formula & symmetry & system & functional & remark & result \\
\hline
Cd1 Cl3 Rb1 & Pnma, orthorhombic & vacancy on the Cd sublattice (VCd) & r2SCAN+rVV10 with HSE06 band edges & - & unpaired electrons (charge +2) 0.00; unpaired electrons (charge +1) 1; unpaired electrons (charge 0) 0.00; unpaired electrons (charge -1) 1; unpaired electrons (charge -2) 0.00 \\
Cu2 Mg1 Se3 Si1 Te1 & Cm, monoclinic & P replacing Si (PSi) & r2SCAN with HSE06 band edges & - & unpaired electrons (charge +1) 0.00; unpaired electrons (charge 0) 1; unpaired electrons (charge -1) 0.00 \\
Mg2 O4 Si1 & Fd$\bar{3}$m, cubic & Cl replacing O (ClO) & r2SCAN with HSE06 band edges & - & unpaired electrons (charge +1) 0.00; unpaired electrons (charge 0) 1; unpaired electrons (charge -1) 0.00 \\
Mg2 P2 Se6 & R$\bar{3}$, rhombohedral & N replacing Se (NSe) & r2SCAN+rVV10 with HSE06 band edges & - & unpaired electrons (charge 0) 1; unpaired electrons (charge -1) 0.00 \\
β-Ga2O3 & C2/m & Ir on Ga's site, site 4i at 0.34 0 0.19 & r2SCAN with HSE06 band edges & - & unpaired electrons (charge +2) 2; unpaired electrons (charge +1) 1; unpaired electrons (charge 0) 0.00 \\
K1 Sb1 & P2$_1$/c, monoclinic & Se replacing Sb (SeSb), Wyckoff 4e, x = 0.32, y = 0.6, z = 0.29 & r2SCAN+rVV10 with HSE06 band edges & - & unpaired electrons (charge +1) 0.00; unpaired electrons (charge 0) 1; unpaired electrons (charge -1) 0.00 \\
stannite Cu$_2$CdSnSe$_4$ & - & Cu on the Sn site (CuSn) & r2SCAN with HSE06 band edges & further charges may be stable & unpaired electrons (charge -1) 2 \\
wolframite-type ScNbO$_4$ & - & native Nb interstitial (Nb$_{\mathrm{i}}$) & r2SCAN with HSE06 band edges & - & unpaired electrons (charge +5) 0.00; unpaired electrons (charge +3) 0.00; unpaired electrons (charge +2) 1; unpaired electrons (charge +1) 0.00; unpaired electrons (charge 0) 1; unpaired electrons (charge -1) 0.00 \\
As1 P1 Si1 Zn1 & Cc, monoclinic & Mn replacing Zn (MnZn) & r2SCAN with HSE06 band edges & further charges may be stable & unpaired electrons (charge 0) 5 \\
B6 Hf1 O18 Sr7 & R$\bar{3}$, rhombohedral & N replacing O (NO), 18f (0.04, 0.16, 0.38) & r2SCAN with HSE06 band edges & - & unpaired electrons (charge +1) 0.00; unpaired electrons (charge 0) 1; unpaired electrons (charge -1) 0.00 \\
HgZn3Te4 & Pmn21 & interstitial Zn & r2SCAN+rVV10 with HSE06 band edges & further charges may be stable & unpaired electrons (charge +2) 0.00; unpaired electrons (charge +1) 1; unpaired electrons (charge 0) 0.00 \\
KNbS2 & P63/mmc & Br on S's site & r2SCAN with HSE06 band edges & - & unpaired electrons (charge +1) 0.00; unpaired electrons (charge 0) 1 \\
double perovskite Ca$_2$MgWO$_6$ & - & vacancy on the O sublattice (VO), Wyckoff 4e, x = 0.26, y = 0.72, z = 0.45 & r2SCAN with HSE06 band edges & further charges may be stable & unpaired electrons (charge +2) 0.00; unpaired electrons (charge +1) 1; unpaired electrons (charge 0) 0.00 \\
benitoite-type BaSnSi3O9 & - & K on Ba's site & r2SCAN with HSE06 band edges & further charges may be stable & unpaired electrons (charge 0) 1; unpaired electrons (charge -1) 0.00 \\
Mg1 S4 Zn3 & P$\bar{4}$3m, cubic & vacancy on the Zn sublattice (VZn) & r2SCAN with HSE06 band edges & further charges may be stable & unpaired electrons (charge +3) 1; unpaired electrons (charge +2) 0.00; unpaired electrons (charge 0) 0.00; unpaired electrons (charge -1) 1; unpaired electrons (charge -2) 0.00 \\
Rb4Th2(P2Se6)3 & P-1 & Sb on Se's site, site 2i at 0.11 0.27 0.83 & r2SCAN+rVV10 with HSE06 band edges & - & unpaired electrons (charge +1) 0.00; unpaired electrons (charge 0) 1; unpaired electrons (charge -1) 0.00 \\